Calculated properties

| crystal | space group | system | method | result |
|---|---|---|---|---|
| Sm2CuAl | P4/mmm | - | DFT-r2SCAN | DOS within ~0.4 eV of E_F 1.863 states/eV per atom; spin polarisation near the Fermi level 66.48 %; largest on-site spin moment 5.348 Bohr magnetons |
| Y6CoO12 | R-3 | on the lattice of Sc6CoO12 | DFT-HSE06 | magnetic moment per atom 0.16 μ_B/atom |